Simulation summary

Task: estimate the PBEsol + Landauer transport result for S at the symmetric tilt GB in hcp Ru with boundary plane (20-21) and tilt axis [1-210] (substitutional at Ru site, 1.39 solute atoms/nm²) (remark: the same calculation in r2SCAN missed its lab check on pure metals' clean boundaries; may not be converged).
Answer: specific resistance added to the clean boundary's 0.058 fΩ m², specific resistance 0.530 fΩ m², mean electron reflection probability 44.2 % and Landauer conductance per area 0.8343 ×10¹⁵ S/m²

Task: estimate the PBEsol + Landauer transport result for the aluminum-containing Σ = 7 (321)[-111] symmetrical tilt boundary in face-centred cubic Ir (substitutional at Ir site, 1.21 solute atoms/nm²) (remark: the same calculation in r2SCAN missed its lab check on pure metals' clean boundaries; may not be converged).
Answer: specific resistance added to the clean boundary's 0.021 fΩ m², specific resistance 0.745 fΩ m², mean electron reflection probability 60.1 % and Landauer conductance per area 0.8067 ×10¹⁵ S/m²

Q: What does LAK + Landauer transport give for Ti impurity at the bcc W Σ5 (310)[001] symmetric tilt GB (substitutional at W site, 6.3 solute atoms/nm²) (remark: the same calculation in r2SCAN missed its lab check on pure metals' clean boundaries; the solute hardly binds there; the solute's site lies off the boundary plane; may not be converged)?
A: The specific resistance added to the clean boundary's is 0.63 fΩ m², the specific resistance is 1.91 fΩ m², the mean electron reflection probability is 59.4 % and the Landauer conductance per area is 0.3110 ×10¹⁵ S/m².

Q: What does PBEsol + Landauer transport give for Ta substituting for Al at the Σ11 (113)[1-10] symmetric tilt grain boundary of L1₂ Al3Sc (with 1.81 solute atoms per square nanometre) (remark: the same calculation in r2SCAN missed its lab check on pure metals' clean boundaries; may not be converged)?
A: The specific resistance added to the clean boundary's is 0.020 fΩ m², the specific resistance is 1.73 fΩ m², the mean electron reflection probability is 49.9 % and the Landauer conductance per area is 0.2881 ×10¹⁵ S/m².

Q: What does LAK + Landauer transport give for Ni at the Σ19 (331)[1-10] symmetric tilt grain boundary in fcc Cu (substitutional at Cu site, 3.59 solute atoms/nm²) (remark: the same calculation in r2SCAN missed its lab check on pure metals' clean boundaries; the solute hardly binds there; the solute's site lies off the boundary plane; may not be converged)?
A: The specific resistance added to the clean boundary's is 0.029 fΩ m², the specific resistance is 0.293 fΩ m², the mean electron reflection probability is 25.3 % and the Landauer conductance per area is 0.8624 ×10¹⁵ S/m².

Task: estimate the LAK + Landauer transport result for Sn at the Σ11 (113)[1-10] symmetric tilt grain boundary in fcc Rh (substitutional at Rh site, 1.19 solute atoms/nm²) (remark: the same calculation in r2SCAN missed its lab check on pure metals' clean boundaries; may not be converged).
Answer: specific resistance added to the clean boundary's 0.073 fΩ m², specific resistance 0.259 fΩ m², mean electron reflection probability 38.1 % and Landauer conductance per area 1.470 ×10¹⁵ S/m²

Task: estimate the LAK + Landauer transport result for Zn substituting for Cu at the (211) twin boundary in θ-CuAl2 (1.36 solute atoms per nm²) (remark: the same calculation in r2SCAN missed its lab check on pure metals' clean boundaries; may include another fault beside the boundary; may not be converged).
Answer: specific resistance added to the clean boundary's 0.007 fΩ m², specific resistance 0.955 fΩ m², mean electron reflection probability 47.1 % and Landauer conductance per area 0.4932 ×10¹⁵ S/m²

Q: What does LAK + Landauer transport give for the Mg impurity in a Σ7 [-111](321) symmetric tilt boundary of BCC Mo (substitutional at Mo site, 2.69 solute atoms/nm²) (remark: the same calculation in r2SCAN missed its lab check on pure metals' clean boundaries; may not be converged)?
A: The specific resistance added to the clean boundary's is 0.224 fΩ m², the specific resistance is 1.03 fΩ m², the mean electron reflection probability is 54.0 % and the Landauer conductance per area is 0.5269 ×10¹⁵ S/m².